We ran DFT-r2SCAN on Ir2FeMg2 in #139 and found that its shear elastic modulus is 76 GPa and its modulus of elasticity in tension is 185 GPa. When a (013)-oriented Bi4Pb2InNi2 surface in #31 (no spin) is calculated with DFT-r2SCAN, the specific surface energy is 0.19 J/m². We ran DFT-r2SCAN on hafnium titanate in #15 and found that its electron self-trapping energy is 0.54 eV, its separation between the self-trapped electron level and the bottom of the conduction band is 1.35 eV and its EST (electron localised on a metal or metalloid) is 0.54 eV. We ran r²SCAN+rVV10 on Zn15Be in #187 and found that its formation enthalpy is 0.03 eV/atom. We ran DFT-r2SCAN on GaO in Pnnm and found that its shear elastic modulus is 36 GPa and its modulus of elasticity in tension is 74 GPa. When NiYbP in #194 is calculated with DFT-r2SCAN (remark: the magnetic order is undecided), the total magnetic moment per atom is 0.07 Bohr magnetons per atom. When Sc10Cu4Tl5S20 in #63 is calculated with r²SCAN+rVV10, the cell volume per atom is 20.4 Å³/atom. When Ta6W5Hg2 in I4/mmm is calculated with DFT-r2SCAN, the cell volume per atom is 17.7 Å³/atom. When BeWH4CO4 in #216 is calculated with r²SCAN+rVV10, the cell volume per atom is 10.9 Å³/atom. We ran DFT-r2SCAN on OsRe2MoZr2 in #63 and found that its mean formation energy of a set of vacancies is 2.96 eV. When a (0001)-oriented Nb3K2O6 surface in #193 is calculated with DFT-r2SCAN, the vacuum work function is 1.80 eV. We ran DFT-r2SCAN on LaSr2N2Cl in #164 and found that its B0 is 71 GPa.